Simulation summary

1. loss of one H atom from adsorbed CH3CH2I to the Mo(110) surface, leaving CH2CH2I* and H*, at a PF3 precoverage of 3.6 per nm², 1.12 nm² cell: rev-vdW-DF2 (remark: this method missed its lab check on clean surfaces' barriers; the saddle is mainly another motion than the bond's breaking; further bonds break past the saddle) intrinsic activation energy of the surface step, from the adsorbed reactant 0.24 eV, reverse activation energy relative to the separately adsorbed products 0.68 eV